1. NaCo4As12 in Im-3, cubic: r²SCAN ρ_calc 6.81 g/cm³, cohesive energy (E_coh) 3.50 eV atom⁻¹, electronic DOS g(E_F) 0.322 per eV per atom